Calculated properties

When Hf-site Sc complexed with Hf-site Sc (Sc_Hf–Sc_Hf) in ordered Hf0.5Zr0.5O2 (Pc) (polar orthorhombic phase, Hf and Zr in alternate (001) planes, charge -1, spin 1/2, about C1 symmetry, nucleus: Zr with 7 O at 2.04 to 2.25 Å, 2.25 Å from the atom with the most spin) is calculated with PBEsol on HSE06 geometries (remark: this charge is never the stable one; the isotropic part lacks core polarization), the ⁹¹Zr dipolar hyperfine term T (A∥ = a_iso + 2T) is 0.35 MHz.
When Al on Zr's site next to Ta on Zr's site in monoclinic ZrO2 (P21/c) (charge -1, spin 1/2, about C1 symmetry, nucleus: Zr with 7 O at 2.04 to 2.28 Å, 3.4 Å from the atom with the most spin) is calculated with r2SCAN on HSE06 geometries (remark: hardly checked against measurements for such a metal; the isotropic part lacks core polarization; in a test radical the isotropic part was over 25% off the all-electron value), the ⁹¹Zr dipolar hyperfine term T (A∥ = a_iso + 2T) is 0.56 MHz.